InAlSb2 in R3m, Ge substituting for Al, 1 in 7 by DFT (PBEsol) => lattice constant a 4.502 Å, lattice constant c 21.99 Å, mean distance from the doped site to its 4 nearest neighbours 2.739 Å, change in volume per atom 1.089 %
KMgSb in P63mc, Ge substituting for Sb, 1 in 8 by DFT (PBEsol) => lattice constant a 4.775 Å, lattice constant c 11.64 Å, mean distance from the doped site to its 3 nearest neighbours 2.664 Å, change in volume per atom -1.227 %
CoTe in P63/mmc, Fe substituting for Co, 12.5% Fe by DFT (PBEsol) (remark: doubtful) => lattice constant a 3.843 Å, lattice constant c 5.216 Å, mean distance from the doped site to its 8 nearest neighbours 2.581 Å, change in volume per atom -0.186 %
SiSn in R-3m, Al substituting for Sn, 25% Al by DFT (PBEsol) => lattice constant a 4.039 Å, lattice constant c 21.43 Å, mean distance from the doped site to its 4 nearest neighbours 2.595 Å, change in volume per atom -5.455 %